Calculations on H₃Si–PH₂ bond insertion by Ga(CH₃) with CCSD(T) (PySCF, basis: jun-cc-pV(T+d)Z, threshold: 0.0001) yield an E_bind of the complex of 10.67 kJ mol⁻¹ and a Δ_rE of -96.17 kJ mol⁻¹.
With r2SCAN (VASP, on a learned potential's structure), we obtain for the Si hop via Si0–Si2+–O at the (001) Si/SiO₂ interface (model A, entry 47, d_Si–Si = 2.36 Å, θ_Si–O–Si = 147°) a final-state energy relative to the initial state of the hop of -1.58 eV and a migration barrier E_m of 0.615 eV.
With r2SCAN (our DFT code, unrelaxed), we obtain for substitutional Ga on Si site 1 (2 Ge and 2 Si neighbors) in layer 1 of the a-Ti₀.₃₃(Si,Ge)0.67/Si₀.₅Ge₀.₅ interface (sample 2) an energy change on segregation from the bulk of -0.216 eV and an electron SBH shift of 0.222 eV.
With r2SCAN (our DFT code, on a learned potential's structure, mesh ang: 48), we obtain for the O-doped Mo Σ3(112) GB (substitution at the open site, 2-fold cell) a grain boundary segregation energy per defect of -0.165 eV.
Calculations on O-to-O hopping of C around Si⁴⁺ in model A of the Si(001)–SiO₂ interface (site 19, Si–O–Si = 144° and 155°) with PET-MAD (a learned potential) yield a formation energy referenced to the atom in crystalline Si of 3.86 eV and a final-state energy relative to the initial state of the hop of 0.342 eV.
Calculations on a Σ11(332) GB in Cu with interstitial C (site 1) and substitutional S (open site) with PET-MAD (a learned potential) yield a grain boundary segregation energy per defect of 0.0801 eV, a grain-boundary energy γ_GB of 0.854 J m-2 and an excess volume of 0.923 Å.
With r2SCAN (VASP, relaxed), we obtain for the B-on-Si defect in atomic layer 5 (site 2, next to 4 Si atoms) of the Si/amorphous Ti₀.₅₀Si₀.₅₀ junction, sample 1 an energy change on segregation from the bulk of -0.509 eV, an electron SBH shift of 0.850 eV and a volume increase due to the dopant of -11.7 Å^3.
Calculations on O_ads on Tc(0001) covered with one monolayer of Mo with the mean of r2SCAN and BEEF-vdW yield an O adatom adsorption energy (1/4 ML) of -4.37 eV, a vertical vibrational frequency of oxygen at a coverage of 1/4 monolayer of 523 1/cm and a layer inversion energy for the two outermost layers under adsorbed oxygen of 0.25 eV atom⁻¹.